Relaxed structures from a DFT study of these cases:
- GeCl4 adsorbed on Si(110), with one H on each top Si atom
- the reaction Si-H* + GeCl4 → Si-Cl* + GeHCl3 on Si(110), with one H on each top Si atom
- the reaction Si-H* + GeCl4 → Si-GeCl3* + HCl on Si(110), with one H on each top Si atom
- the reaction GeCl4 → GeCl3* + Cl* (opening one of the surface's Si-Si bonds) on Si(110), with one H on each top Si atom

They can include metastable forms and reference structures, such as a clean host or a free molecule. Learned potentials proposed many of the starting structures, and made any amorphous part.

A slab (Cl4GeH24Si60), relaxed in r2SCAN+rVV10 with the first 24 atoms held:
89
Lattice="11.531 0 0 0 10.8715 0 0 0 27.5" pbc="T T F"
H 0 0.874 6
H 3.844 0.874 6
H 7.687 0.874 6
H 1.922 3.203 6
H 5.766 3.203 6
H 9.609 3.203 6
H 0 6.31 6
H 3.844 6.31 6
H 7.687 6.31 6
H 1.922 8.639 6
H 5.766 8.639 6
H 9.609 8.639 6
Si 0 0 7.214
Si 3.844 0 7.214
Si 7.687 0 7.214
Si 1.922 4.077 7.214
Si 5.766 4.077 7.214
Si 9.609 4.077 7.214
Si 0 5.436 7.214
Si 3.844 5.436 7.214
Si 7.687 5.436 7.214
Si 1.922 9.513 7.214
Si 5.766 9.513 7.214
Si 9.609 9.513 7.214
Si 0 1.36 9.129
Si 3.844 1.36 9.129
Si 7.687 1.36 9.128
Si 1.922 2.718 9.13
Si 5.766 2.718 9.129
Si 9.609 2.718 9.128
Si 0 6.795 9.128
Si 3.844 6.795 9.128
Si 7.687 6.795 9.13
Si 1.922 8.153 9.125
Si 5.765 8.154 9.129
Si 9.609 8.154 9.129
Si 0.001 0.003 11.049
Si 3.843 0.003 11.049
Si 7.687 0.002 11.048
Si 5.765 4.075 11.049
Si 9.609 4.075 11.049
Si 0 5.434 11.046
Si 3.844 5.434 11.046
Si 7.687 5.434 11.049
Si 1.922 9.516 11.039
Si 5.765 9.515 11.047
Si 9.609 9.515 11.048
Si 1.922 4.075 11.052
Si 0.002 1.356 12.974
Si 3.841 1.356 12.974
Si 7.687 1.359 12.969
Si 1.922 2.722 12.98
Si 5.764 2.716 12.97
Si 9.611 2.716 12.97
Si -0.001 6.796 12.961
Si 3.844 6.797 12.961
Si 7.687 6.795 12.967
Si 1.922 8.154 12.951
Si 5.766 8.155 12.965
Si 9.609 8.155 12.966
Si 1.922 4.101 14.889
Si 5.764 4.088 14.877
Si 9.61 4.088 14.877
Si 3.848 5.439 14.876
Si 7.687 5.428 14.878
Si 11.526 5.439 14.876
Si 1.921 9.509 14.866
Si 5.767 9.517 14.88
Si 9.607 9.517 14.881
Si 0.002 10.855 14.885
Si 3.842 10.855 14.885
Si 7.687 10.863 14.879
H 1.921 8.592 16.045
H 0.008 0.863 16.094
H 3.835 0.862 16.094
H 7.687 0.864 16.093
H 1.922 3.232 16.107
H 5.76 3.217 16.093
H 9.614 3.217 16.093
H 3.866 6.325 16.08
H 7.687 6.301 16.092
H 11.507 6.325 16.079
H 5.777 8.637 16.089
H 9.6 8.638 16.09
Cl 3.673 9.382 18.549
Cl 1.914 6.403 18.572
Cl 0.207 9.412 18.565
Ge 1.935 8.404 19.258
Cl 1.945 8.417 21.373

A slab (Cl4GeH24Si60), relaxed in r2SCAN+rVV10 with the first 24 atoms held:
89
Lattice="11.531 0 0 0 10.8715 0 0 0 27.5" pbc="T T F"
H 0 0.874 6
H 3.844 0.874 6
H 7.687 0.874 6
H 1.922 3.203 6
H 5.766 3.203 6
H 9.609 3.203 6
H 0 6.31 6
H 3.844 6.31 6
H 7.687 6.31 6
H 1.922 8.639 6
H 5.766 8.639 6
H 9.609 8.639 6
Si 0 0 7.214
Si 3.844 0 7.214
Si 7.687 0 7.214
Si 1.922 4.077 7.214
Si 5.766 4.077 7.214
Si 9.609 4.077 7.214
Si 0 5.436 7.214
Si 3.844 5.436 7.214
Si 7.687 5.436 7.214
Si 1.922 9.513 7.214
Si 5.766 9.513 7.214
Si 9.609 9.513 7.214
Si 0 1.36 9.127
Si 3.844 1.36 9.128
Si 7.687 1.359 9.128
Si 1.922 2.719 9.129
Si 5.766 2.718 9.129
Si 9.609 2.718 9.129
Si 0 6.795 9.129
Si 3.844 6.795 9.129
Si 7.687 6.795 9.129
Si 1.922 8.153 9.128
Si 5.766 8.154 9.129
Si 9.609 8.154 9.128
Si 0 -0.001 11.044
Si 3.844 0 11.047
Si 7.687 0 11.047
Si 1.921 4.077 11.049
Si 5.765 4.078 11.047
Si 9.61 4.077 11.049
Si 0 5.438 11.05
Si 3.843 5.436 11.048
Si 7.688 5.436 11.049
Si 1.922 9.513 11.046
Si 5.766 9.513 11.048
Si 9.609 9.513 11.047
Si 0 1.354 12.965
Si 3.844 1.361 12.966
Si 7.687 1.36 12.966
Si 1.92 2.717 12.968
Si 5.766 2.719 12.967
Si 9.611 2.717 12.968
Si 0 6.798 12.97
Si 3.843 6.795 12.968
Si 7.688 6.795 12.969
Si 1.923 8.156 12.966
Si 5.765 8.154 12.969
Si 9.608 8.157 12.968
Si 1.921 4.084 14.879
Si 5.766 4.085 14.879
Si 9.61 4.084 14.88
Si 0 5.429 14.881
Si 3.843 5.427 14.879
Si 7.688 5.427 14.88
Si 1.928 9.52 14.879
Si 5.765 9.523 14.879
Si 9.604 9.522 14.882
Si 0.001 10.855 14.875
Si 3.845 10.867 14.878
Si 7.685 10.868 14.878
H 0.003 0.881 16.069
H 3.848 0.873 16.089
H 7.678 0.876 16.087
H 1.92 3.209 16.091
H 5.765 3.211 16.092
H 9.612 3.208 16.092
H 0 6.304 16.095
H 3.843 6.3 16.093
H 7.689 6.3 16.093
H 1.941 8.635 16.082
H 9.592 8.639 16.087
H 5.766 8.651 16.093
Cl 9.749 1.166 18.578
Cl 1.687 1.258 18.617
Cl 0.032 9.1 18.557
Ge 11.503 0.214 19.285
Cl 11.48 0.191 21.4

A slab (Cl4GeH24Si60), relaxed in r2SCAN+rVV10 with the first 24 atoms held:
89
Lattice="11.531 0 0 0 10.8715 0 0 0 27.5" pbc="T T F"
H 0 0.874 6
H 3.844 0.874 6
H 7.687 0.874 6
H 1.922 3.203 6
H 5.766 3.203 6
H 9.609 3.203 6
H 0 6.31 6
H 3.844 6.31 6
H 7.687 6.31 6
H 1.922 8.639 6
H 5.766 8.639 6
H 9.609 8.639 6
Si 0 0 7.214
Si 3.844 0 7.214
Si 7.687 0 7.214
Si 1.922 4.077 7.214
Si 5.766 4.077 7.214
Si 9.609 4.077 7.214
Si 0 5.436 7.214
Si 3.844 5.436 7.214
Si 7.687 5.436 7.214
Si 1.922 9.513 7.214
Si 5.766 9.513 7.214
Si 9.609 9.513 7.214
Si 0 1.359 9.129
Si 3.844 1.36 9.125
Si 7.687 1.359 9.129
Si 1.922 2.718 9.128
Si 5.766 2.718 9.128
Si 9.609 2.718 9.13
Si -0.001 6.796 9.128
Si 3.844 6.796 9.129
Si 7.688 6.796 9.128
Si 1.921 8.153 9.129
Si 5.766 8.153 9.129
Si 9.609 8.154 9.129
Si 1.921 4.081 11.044
Si 5.766 4.081 11.044
Si 9.609 4.079 11.049
Si 0 5.439 11.049
Si 7.687 5.439 11.049
Si 9.609 9.512 11.049
Si 0 10.87 11.048
Si 3.844 10.869 11.038
Si 7.687 10.87 11.048
Si 3.843 5.439 11.051
Si 1.922 9.51 11.051
Si 5.765 9.51 11.051
Si 3.844 1.362 12.948
Si 0 1.36 12.966
Si 7.687 1.36 12.965
Si 1.921 2.719 12.959
Si 5.766 2.719 12.959
Si 9.609 2.719 12.967
Si 0.001 6.796 12.971
Si 3.843 6.791 12.978
Si 7.686 6.796 12.971
Si 1.923 8.156 12.977
Si 5.763 8.156 12.977
Si 9.609 8.154 12.97
Si 3.843 0.006 14.86
Si 1.918 4.074 14.877
Si 5.769 4.074 14.876
Si 9.609 4.084 14.88
Si 0.001 5.424 14.879
Si 3.844 5.413 14.888
Si 7.686 5.424 14.879
Si 1.924 9.532 14.885
Si 5.763 9.533 14.885
Si 9.609 9.524 14.879
Si 7.689 10.869 14.879
Si 11.529 10.869 14.88
H 3.843 0.915 16.043
H 7.698 0.877 16.089
H 11.521 0.876 16.09
H 1.902 3.183 16.076
H 5.785 3.183 16.076
H 9.609 3.209 16.093
H 0.005 6.296 16.094
H 3.844 6.291 16.099
H 7.682 6.296 16.094
H 1.933 8.665 16.102
H 5.754 8.665 16.102
H 9.608 8.651 16.093
Cl 3.844 3.984 18.526
Cl 2.114 0.989 18.576
Cl 5.583 0.993 18.563
Ge 3.85 1.995 19.251
Cl 3.857 2.026 21.366

A slab (Cl4GeH24Si60), relaxed in r2SCAN+rVV10 with the first 24 atoms held:
89
Lattice="11.531 0 0 0 10.8715 0 0 0 27.5" pbc="T T F"
H 0 0.874 6
H 3.844 0.874 6
H 7.687 0.874 6
H 1.922 3.203 6
H 5.766 3.203 6
H 9.609 3.203 6
H 0 6.31 6
H 3.844 6.31 6
H 7.687 6.31 6
H 1.922 8.639 6
H 5.766 8.639 6
H 9.609 8.639 6
Si 0 0 7.214
Si 3.844 0 7.214
Si 7.687 0 7.214
Si 1.922 4.077 7.214
Si 5.766 4.077 7.214
Si 9.609 4.077 7.214
Si 0 5.436 7.214
Si 3.844 5.436 7.214
Si 7.687 5.436 7.214
Si 1.922 9.513 7.214
Si 5.766 9.513 7.214
Si 9.609 9.513 7.214
Si 0.001 1.36 9.128
Si 3.844 1.359 9.129
Si 7.687 1.36 9.128
Si 1.922 2.718 9.129
Si 5.765 2.718 9.129
Si 9.609 2.718 9.129
Si 0 6.794 9.129
Si 3.844 6.795 9.129
Si 7.687 6.794 9.129
Si 1.922 8.154 9.129
Si 5.765 8.154 9.129
Si 9.609 8.152 9.125
Si 0 0.001 11.047
Si 3.844 0.001 11.049
Si 7.687 0.001 11.047
Si 1.921 4.076 11.049
Si 5.766 4.076 11.049
Si 0 5.435 11.049
Si 3.844 5.434 11.048
Si 7.688 5.435 11.049
Si 1.922 9.513 11.048
Si 5.765 9.514 11.048
Si 9.609 9.515 11.039
Si 9.609 4.075 11.05
Si 0.001 1.355 12.97
Si 3.843 1.36 12.97
Si 7.687 1.355 12.97
Si 1.92 2.718 12.971
Si 5.767 2.718 12.971
Si 9.609 2.715 12.972
Si 3.843 6.793 12.968
Si 7.689 6.797 12.967
Si 11.53 6.797 12.967
Si 1.922 8.153 12.966
Si 5.765 8.153 12.966
Si 9.609 8.158 12.955
Si 1.92 4.088 14.881
Si 5.767 4.087 14.881
Si 9.609 4.088 14.88
Si -0.001 5.432 14.881
Si 3.844 5.428 14.881
Si 7.688 5.432 14.88
Si 1.924 9.517 14.879
Si 5.763 9.516 14.878
Si 9.609 9.52 14.867
Si 0.003 10.859 14.882
Si 3.844 10.861 14.88
Si 7.684 10.859 14.881
H 0.009 0.869 16.089
H 3.845 0.863 16.094
H 7.677 0.868 16.088
H 1.917 3.215 16.095
H 5.77 3.215 16.095
H 9.609 3.213 16.094
H 3.844 6.304 16.093
H 7.69 6.308 16.093
H 11.529 6.308 16.093
H 1.93 8.636 16.088
H 5.758 8.637 16.088
H 9.607 8.612 16.051
Cl 11.355 9.179 18.544
Cl 9.6 1.287 18.569
Cl 7.883 9.161 18.566
Ge 9.618 10.159 19.26
Cl 9.631 10.142 21.375

A slab (Cl4GeH24Si60), relaxed in r2SCAN+rVV10 with the first 24 atoms held:
89
Lattice="11.531 0 0 0 10.8715 0 0 0 27.5" pbc="T T F"
H 0 0.874 6
H 3.844 0.874 6
H 7.687 0.874 6
H 1.922 3.203 6
H 5.766 3.203 6
H 9.609 3.203 6
H 0 6.31 6
H 3.844 6.31 6
H 7.687 6.31 6
H 1.922 8.639 6
H 5.766 8.639 6
H 9.609 8.639 6
Si 0 0 7.214
Si 3.844 0 7.214
Si 7.687 0 7.214
Si 1.922 4.077 7.214
Si 5.766 4.077 7.214
Si 9.609 4.077 7.214
Si 0 5.436 7.214
Si 3.844 5.436 7.214
Si 7.687 5.436 7.214
Si 1.922 9.513 7.214
Si 5.766 9.513 7.214
Si 9.609 9.513 7.214
Si 0 1.359 9.129
Si 3.843 1.359 9.129
Si 7.688 1.359 9.129
Si 1.922 2.718 9.129
Si 5.765 2.716 9.125
Si 9.609 2.718 9.129
Si 0 6.795 9.129
Si 3.843 6.796 9.128
Si 7.688 6.796 9.128
Si 1.921 8.154 9.129
Si 5.765 8.154 9.129
Si 9.609 8.154 9.129
Si 0 -0.001 11.049
Si 3.843 -0.001 11.049
Si 7.687 -0.001 11.049
Si 1.921 4.078 11.048
Si 5.765 4.079 11.039
Si 9.609 4.078 11.048
Si 0 5.437 11.049
Si 3.843 5.437 11.046
Si 7.688 5.437 11.046
Si 1.922 9.512 11.049
Si 5.765 9.512 11.049
Si 9.609 9.512 11.049
Si 0 1.359 12.968
Si 3.844 1.361 12.966
Si 7.686 1.361 12.967
Si 1.921 2.719 12.967
Si 5.765 2.722 12.955
Si 9.609 2.719 12.968
Si 0 6.795 12.971
Si 3.843 6.792 12.968
Si 7.687 6.791 12.969
Si 1.923 8.154 12.97
Si 5.765 8.152 12.969
Si 9.608 8.154 12.97
Si 1.921 4.083 14.88
Si 5.765 4.083 14.867
Si 9.61 4.083 14.88
Si 0 5.427 14.881
Si 3.842 5.425 14.881
Si 7.688 5.425 14.881
Si 1.924 9.523 14.88
Si 5.765 9.524 14.877
Si 9.607 9.523 14.88
Si 0 10.863 14.88
Si 3.844 10.868 14.879
Si 7.686 10.868 14.88
H -0.001 0.866 16.093
H 3.846 0.871 16.093
H 7.684 0.872 16.093
H 1.916 3.203 16.09
H 5.765 3.177 16.053
H 9.614 3.203 16.09
H 0 6.3 16.095
H 3.84 6.309 16.085
H 7.69 6.308 16.086
H 5.765 8.649 16.091
H 1.927 8.65 16.094
H 9.604 8.65 16.094
Cl 4.027 3.868 18.551
Cl 7.497 3.864 18.556
Cl 5.765 6.851 18.576
Ge 5.762 4.851 19.264
Cl 5.758 4.829 21.378

A slab (Cl4GeH24Si60), relaxed in r2SCAN+rVV10 with the first 24 atoms held:
89
Lattice="11.531 0 0 0 10.8715 0 0 0 27.5" pbc="T T F"
H 0 0.874 6
H 3.844 0.874 6
H 7.687 0.874 6
H 1.922 3.203 6
H 5.766 3.203 6
H 9.609 3.203 6
H 0 6.31 6
H 3.844 6.31 6
H 7.687 6.31 6
H 1.922 8.639 6
H 5.766 8.639 6
H 9.609 8.639 6
Si 0 0 7.214
Si 3.844 0 7.214
Si 7.687 0 7.214
Si 1.922 4.077 7.214
Si 5.766 4.077 7.214
Si 9.609 4.077 7.214
Si 0 5.436 7.214
Si 3.844 5.436 7.214
Si 7.687 5.436 7.214
Si 1.922 9.513 7.214
Si 5.766 9.513 7.214
Si 9.609 9.513 7.214
Si 0 1.359 9.129
Si 3.844 1.36 9.129
Si 7.687 1.359 9.128
Si 1.922 2.717 9.13
Si 5.766 2.718 9.129
Si 9.609 2.717 9.128
Si 0 6.795 9.128
Si 3.844 6.795 9.128
Si 7.687 6.795 9.13
Si 1.922 8.153 9.125
Si 5.765 8.155 9.13
Si 9.609 8.154 9.13
Si 7.687 0.002 11.049
Si 5.765 4.075 11.049
Si 9.609 4.074 11.049
Si -0.001 5.433 11.045
Si 3.844 5.433 11.044
Si 7.687 5.434 11.049
Si 1.922 9.516 11.039
Si 5.765 9.515 11.048
Si 9.61 9.515 11.049
Si 0 0.003 11.051
Si 3.843 0.003 11.051
Si 1.922 4.075 11.05
Si 1.921 8.152 12.949
Si 0.002 1.358 12.977
Si 3.842 1.358 12.976
Si 7.688 1.36 12.97
Si 1.922 2.723 12.978
Si 5.764 2.718 12.972
Si 9.611 2.718 12.972
Si -0.001 6.794 12.96
Si 3.844 6.795 12.959
Si 7.687 6.794 12.967
Si 5.766 8.153 12.965
Si 9.609 8.154 12.966
Si 1.922 4.099 14.888
Si 5.764 4.089 14.88
Si 9.611 4.089 14.88
Si 3.847 5.438 14.876
Si 7.687 5.43 14.88
Si 11.528 5.438 14.877
Si 1.921 9.508 14.861
Si 5.767 9.516 14.879
Si 9.608 9.517 14.88
Si 0.002 10.854 14.885
Si 3.841 10.852 14.885
Si 7.687 10.862 14.879
H 1.919 8.6 16.045
H 0.011 0.85 16.103
H 3.833 0.849 16.102
H 7.687 0.862 16.094
H 1.923 3.221 16.099
H 5.76 3.218 16.095
H 9.614 3.217 16.095
H 3.863 6.33 16.075
H 7.687 6.305 16.093
H 11.514 6.328 16.078
H 5.776 8.637 16.089
H 9.6 8.638 16.09
Cl 1.94 5.519 18.531
Cl 3.667 8.517 18.549
Cl 0.196 8.506 18.577
Ge 1.94 7.511 19.249
Cl 1.958 7.489 21.364

A slab (Cl3GeH23Si60), relaxed in r2SCAN+rVV10 with the first 24 atoms held:
87
Lattice="11.531 0 0 0 10.8715 0 0 0 27.5" pbc="T T F"
H 0 0.874 6
H 3.844 0.874 6
H 7.687 0.874 6
H 1.922 3.203 6
H 5.766 3.203 6
H 9.609 3.203 6
H 0 6.31 6
H 3.844 6.31 6
H 7.687 6.31 6
H 1.922 8.639 6
H 5.766 8.639 6
H 9.609 8.639 6
Si 0 0 7.214
Si 3.844 0 7.214
Si 7.687 0 7.214
Si 1.922 4.077 7.214
Si 5.766 4.077 7.214
Si 9.609 4.077 7.214
Si 0 5.436 7.214
Si 3.844 5.436 7.214
Si 7.687 5.436 7.214
Si 1.922 9.513 7.214
Si 5.766 9.513 7.214
Si 9.609 9.513 7.214
Si 0 1.361 9.125
Si 3.846 1.362 9.127
Si 7.685 1.362 9.127
Si 1.923 2.716 9.124
Si 5.766 2.723 9.148
Si 9.608 2.716 9.124
Si 0 6.797 9.127
Si 3.847 6.793 9.127
Si 7.684 6.792 9.127
Si 1.924 8.154 9.129
Si 5.765 8.154 9.128
Si 9.606 8.154 9.129
Si 0 0.007 11.043
Si 3.849 0.009 11.048
Si 7.682 0.009 11.048
Si 1.921 4.07 11.043
Si 9.61 4.07 11.043
Si 0 5.43 11.04
Si 3.842 5.427 11.042
Si 7.689 5.427 11.042
Si 1.923 9.524 11.042
Si 5.765 9.516 11.044
Si 9.608 9.524 11.042
Si 5.765 4.07 11.095
Si 0 6.796 12.949
Si 3.833 6.808 12.936
Si 7.697 6.807 12.937
Si 3.836 1.348 12.985
Si 7.695 1.348 12.985
Si 0 1.354 12.969
Si 1.92 2.716 12.965
Si 5.765 2.699 13.046
Si 9.611 2.716 12.965
Si 5.765 8.149 12.954
Si 1.912 8.162 12.954
Si 9.618 8.162 12.954
Si 1.911 4.088 14.868
Si 9.62 4.088 14.868
Si 5.765 4.19 14.906
Si 0 5.441 14.863
Si 3.801 5.477 14.864
Si 7.73 5.477 14.865
Si 1.912 9.505 14.878
Si 5.765 9.492 14.875
Si 9.618 9.505 14.879
Si 3.841 10.829 14.876
Si 7.689 10.829 14.876
Si 0 10.859 14.881
H 3.846 0.835 16.08
H 7.683 0.835 16.081
H 0 0.862 16.093
H 1.905 3.221 16.08
H 9.628 3.22 16.08
H 0 6.313 16.076
H 3.774 6.37 16.057
H 7.756 6.37 16.058
H 1.903 8.62 16.082
H 5.766 8.606 16.078
H 9.626 8.62 16.083
Ge 5.766 3.63 17.266
Cl 4.055 2.635 18.119
Cl 7.481 2.641 18.119
Cl 5.764 5.562 18.242

A slab (Cl3GeH23Si60), relaxed in r2SCAN+rVV10 with the first 24 atoms held:
87
Lattice="11.531 0 0 0 10.8715 0 0 0 27.5" pbc="T T F"
H 0 0.874 6
H 3.844 0.874 6
H 7.687 0.874 6
H 1.922 3.203 6
H 5.766 3.203 6
H 9.609 3.203 6
H 0 6.31 6
H 3.844 6.31 6
H 7.687 6.31 6
H 1.922 8.639 6
H 5.766 8.639 6
H 9.609 8.639 6
Si 0 0 7.214
Si 3.844 0 7.214
Si 7.687 0 7.214
Si 1.922 4.077 7.214
Si 5.766 4.077 7.214
Si 9.609 4.077 7.214
Si 0 5.436 7.214
Si 3.844 5.436 7.214
Si 7.687 5.436 7.214
Si 1.922 9.513 7.214
Si 5.766 9.513 7.214
Si 9.609 9.513 7.214
Si -0.001 1.361 9.128
Si 3.846 1.36 9.125
Si 7.687 1.359 9.126
Si 1.924 2.719 9.126
Si 5.766 2.719 9.144
Si 9.609 2.717 9.127
Si 0.001 6.796 9.126
Si 3.846 6.793 9.128
Si 7.683 6.793 9.128
Si 1.924 8.154 9.129
Si 5.767 8.155 9.132
Si 9.608 8.154 9.128
Si 0.001 0.003 11.049
Si 3.847 0.002 11.042
Si 7.687 0.003 11.042
Si 1.925 4.078 11.045
Si 9.608 4.078 11.044
Si 0.001 5.43 11.039
Si 3.848 5.436 11.049
Si 7.684 5.435 11.048
Si 1.922 9.515 11.047
Si 9.611 9.513 11.046
Si 5.766 4.072 11.086
Si 5.767 9.513 11.055
Si 0 1.361 12.973
Si 3.831 1.351 12.97
Si 7.703 1.352 12.967
Si 1.921 2.727 12.969
Si 5.766 2.692 13.023
Si 9.612 2.727 12.967
Si 0.001 6.781 12.959
Si 3.851 6.802 12.958
Si 7.682 6.801 12.957
Si 1.917 8.143 12.958
Si 9.617 8.143 12.958
Si 5.767 8.176 12.993
Si 1.919 4.085 14.887
Si 5.766 4.136 14.91
Si 9.614 4.084 14.887
Si 0.001 5.432 14.881
Si 3.822 5.459 14.887
Si 7.711 5.458 14.886
Si 1.911 9.497 14.869
Si 9.622 9.498 14.869
Si 5.768 9.557 14.914
Si 0.002 10.854 14.877
Si 3.812 10.857 14.873
Si 7.722 10.86 14.872
H 0.002 0.846 16.097
H 3.714 0.892 16.051
H 7.818 0.894 16.05
H 1.917 3.199 16.088
H 9.618 3.197 16.086
H 11.53 6.316 16.086
H 3.832 6.371 16.065
H 7.7 6.371 16.063
H 1.914 8.627 16.084
H 9.62 8.63 16.085
H 5.771 8.679 16.123
Ge 5.767 3.33 17.226
Cl 5.765 1.283 17.917
Cl 4.057 4.178 18.245
Cl 7.479 4.173 18.242
